Calculated properties

rev-vdW-DF2 run on NbWMo2Se8 in P-6m2, +1.5% axial strain in the [1-100] direction finished: mean atomic volume = 21.0 A^3/atom
DFT-LDA run on GeC (germanium carbide) in R-3m, under an applied pressure of 4.5 GPa finished: mean atomic volume = 13.6 A^3/atom